Ag2CuF4 (space group Cmce), -0.5% (001) biaxial strain
functional: DFT (PBEsol)
remark: doubtful
me*: 8.87 m_e

Cu2Ag7 (space group P-31m), at 12 GPa
functional: rMS-RPBEl
density of states N(E) averaged over approximately EF ± 0.2 eV: 0.230 states/eV per atom

Ni8Al2P (space group Immm)
functional: DFT (r2SCAN)
density of states N(E) averaged over approximately EF ± 0.4 eV: 0.690 states/eV per atom

LaFeSi (space group P4/nmm)
functional: MACE-MPA-0 (machine-learned potential)
formation energy: -0.6 eV per atom

Ir2Co8Ni (space group C2/m)
functional: PET-OMat-S (machine-learned potential)
frequency of the lowest Γ-point optical mode (negative values denote imaginary frequencies): 108.0 cm^-1

Ag2C2N2TeSe (space group P3m1)
functional: MACE-MPA-0 (machine-learned potential)
formation energy: 0.3 eV per atom

C2H6IBi (space group Pbca)
functional: rVV10
formation energy: -0.2 eV per atom

SrHfSe3 (space group Amm2)
functional: WC
remark: doubtful: the gap is so narrow that the bands may be inverted
directional harmonic mean hole mass ⟨1/mh*⟩⁻¹: 0.616 m_e